Calculated properties

With transition-state theory on r2SCAN+rVV10 (no better than guessing on published processes), we obtain for the initial uptake of bis(ethylcyclopentadienyl)ruthenium after the inhibitor benzotriazole (100 Pa; a layer with a one-molecule gap in each cell wherever it stays) on pristine Ru(0001) compared to a-SiO₂ with a surface OH density of 4.1 per nm² (10 Pa precursor partial pressure) (remark: this method missed its lab check on sticking probabilities; first steps on ideal surfaces, not a film's selectivity; one patch of a glass that a learned potential made; the slab has a lower form; this approach missed its lab check on selectivity; uptake on Ru(0001) may be too high; uptake on SiO2 may be too low) a base-10 logarithm of the uptake rate on Ru(0001) relative to SiO₂ at 250 °C of 17.5 and a base-10 logarithm of the uptake rate on Ru(0001) relative to SiO₂ at 350 °C of 15.1.